First-principles data

## Ag$_5$Cu$_3$ [P2/m], -0.8% (001) biaxial strain
HISS results
calculated VBM–CBM gap: 0.00 eV

## Cu (copper) [Im-3m]
DFT-LDA results
calculated VBM–CBM gap: 0.00 eV
experiment: Cu (Fm-3m): band gap = 0 eV (a metal, no gap)

## HfTaMo$_2$O$_8$ [C2/m]
DFT (PBEsol) results
calculated VBM–CBM gap: 0.00 eV

## Fe$_2$Co [P-3m1], +2.4% (0001) biaxial strain
vdW-DF2 results
calculated VBM–CBM gap: 0.00 eV

## Sn2PbBi2 [I4/mmm], on the lattice of Sn2HgBi2
hybrid DFT (HSE06) results
calculated VBM–CBM gap: 0.00 eV

## BaRh$_3$Sn$_2$ [P6/mmm], -1% (11-20) biaxial strain
DFT (PBEsol) results
calculated VBM–CBM gap: 0.00 eV

## CuAuLi$_8$ [I4$_1$/a], +1% (001) biaxial strain
r2SCAN+SOC results
calculated VBM–CBM gap: 0.00 eV

## Fe$_3$S$_4$ (iron(II,III) sulfide) [R-3m]
PBEsol+DMFT results
calculated VBM–CBM gap: 0.00 eV

## K$_2$ScInO$_4$ [P-6m2], +2% (0001) biaxial strain
DFT (PBEsol) results
calculated VBM–CBM gap: 2.28 eV

## Co2Au10InSn3 [Cm], spins alternating (110) planes
hybrid DFT (HSE06) results
calculated VBM–CBM gap: 0.00 eV

## HfO$_3$ [Cmcm]
HSE06+D3(BJ) results
calculated VBM–CBM gap: 5.21 eV

## Hf2SnV2S10 [P-3m1], on the lattice of Hf2SnV2Se10
DFT-LDA results
calculated VBM–CBM gap: 0.00 eV

## AgCN (silver cyanide) [R3m], -1% (11-20) biaxial strain
rev-vdW-DF2 results
calculated VBM–CBM gap: 2.97 eV

## Ba$_2$MgS$_2$Br$_2$ [I4/mmm]
r2SCANh results
calculated VBM–CBM gap: 3.56 eV

## B$_2$PAs [R3m]
GFN1-xTB (tight binding) results
calculated VBM–CBM gap: 1.63 eV

## La$_{12}$Sn$_3$Al [P4/mmm], at the lattice parameters of La$_{12}$Zn$_3$Al
HSE12+SOC results
calculated VBM–CBM gap: 0.00 eV